Calculations on the (100) surface of LiTl2InF6 (Fm-3m) with r2SCAN yield a surface energy per unit area of 0.33 J m-2.
With r2SCAN, we obtain for a (211)-oriented surface of TmMn4Si2 (thulium manganese silicide) (P4_2/mnm, no. 136) a surface energy per unit area of 1.64 J m-2.
With r²SCAN+rVV10, we obtain for a (101)-oriented surface of CdZn2Te3 (cadmium zinc telluride) (Cc, no. 9) a surface energy per unit area of 0.41 J m-2.
With r2SCAN, we obtain for a (001)-oriented surface of Ba3V2O7 (barium vanadium oxide) (I4/mmm, no. 139) a surface energy per unit area of 0.37 J m-2.
Calculations on a (111)-oriented surface of intermetallic NbNi (Cmcm, no. 63) (no spin) with r2SCAN yield a surface energy per unit area of 1.91 J m-2.
Calculations on a (001)-oriented surface of stannite Cu2HgSiTe4 (I-42m, no. 121) with r²SCAN+rVV10 yield a surface energy per unit area of 0.45 J m-2.
With r²SCAN+rVV10, we obtain for the (101) surface of Zn2SiTe4 (I-42m) a surface energy per unit area of 0.38 J m-2.
With r2SCAN, we obtain for a (11-22)-oriented surface of Ti9O2N4 (P-3c1, no. 165) a surface energy per unit area of 2.26 J m-2.
Calculations on a (110)-oriented surface of Na5Ca2Al(PO4)4 (Cc, no. 9) with r2SCAN yield a surface energy per unit area of 0.74 J m-2.
With r2SCAN, we obtain for a (001)-oriented surface of KFe2Al3Si2O10(OH)2 (P1, no. 1) (remark: may be polar) a surface energy per unit area of 0.66 J m-2.
Calculations on the (111) surface of beta-Ti3Au (Pm-3n) with PBEsol yield a surface energy per unit area of 2.39 J m-2.
Calculations on a (301)-oriented surface of intermetallic ZrPt8 (I4/mmm, no. 139) with r2SCAN yield a surface energy per unit area of 1.81 J m-2.
With r2SCAN, we obtain for a (110)-oriented surface of Co21Sn2B6 (cobalt tin boride) (Fm-3m, no. 225) a surface energy per unit area of 2.38 J m-2.
With r2SCAN, we obtain for the (103) surface of TlCu4S3 (P4/mmm) (remark: perhaps lowered by a distortion) a surface energy per unit area of 0.23 J m-2.
Experimentally, Ca(OH)2 (P-3m1) has a mean surface energy of 1.18 J/m² (296 K, total surface energy, heat of solution). With r²SCAN+rVV10, we obtain for a (10-1)-oriented surface of calcium hydroxide-II a surface energy per unit area of 0.66 J m-2.
Calculations on the (111) surface of ZrCuSiAs (P4/nmm) with r2SCAN yield a surface energy per unit area of 1.51 J m-2.